{"compound": "Co3YSi", "space_group": "I4mm", "method": "r2SCAN", "net magnetic moment [μB/atom]": 0.0}
{"compound": "Re3OsN", "space_group": "P63mc", "method": "r2SCAN", "net magnetic moment [μB/atom]": 0.0}
{"compound": "Sn6Tl6MgCs6", "space_group": "R-3", "method": "r2SCAN", "net magnetic moment [μB/atom]": 0.0}
{"compound": "Ir2FeMn5", "space_group": "P4/mmm", "method": "r2SCAN", "net magnetic moment [μB/atom]": 0.8}
{"compound": "USmNaO5", "space_group": "P21/c", "method": "r2SCAN", "remark": "4f moments left out", "net magnetic moment [μB/atom]": 0.0}
{"compound": "InZnPTe", "space_group": "Pmn21", "method": "r2SCAN+rVV10", "net magnetic moment [μB/atom]": 0.0}
{"compound": "CoRhZn2", "space_group": "I4/mmm", "method": "r2SCAN", "net magnetic moment [μB/atom]": 0.0}
{"compound": "Mo3Fe5O12", "space_group": "R-3", "method": "r2SCAN+U", "remark": "the magnetic order is undecided", "net magnetic moment [μB/atom]": 0.0}
{"compound": "BaCo2SnN2", "space_group": "P21/c", "method": "r2SCAN", "net magnetic moment [μB/atom]": 0.0}
{"compound": "In2FeSe3S", "space_group": "P41", "method": "r2SCAN+rVV10", "net magnetic moment [μB/atom]": 0.0}
{"compound": "Cr3CAs", "space_group": "Cmcm", "method": "r2SCAN", "net magnetic moment [μB/atom]": 0.6}
{"compound": "RuW", "space_group": "Pmma", "method": "r2SCAN", "net magnetic moment [μB/atom]": 0.0}
{"compound": "ZrY2Te5", "space_group": "C2/m", "method": "r2SCAN+rVV10", "net magnetic moment [μB/atom]": 0.0}
{"compound": "MnMgCaN2", "space_group": "P-3m1", "method": "HSE06", "net magnetic moment [μB/atom]": 0.0}
{"compound": "Ge2N", "space_group": "P-1", "method": "r2SCAN", "net magnetic moment [μB/atom]": 0.0}
{"compound": "θ-Al2O3", "space_group": "C2/m", "method": "r2SCAN+rVV10", "net magnetic moment [μB/atom]": 0.0}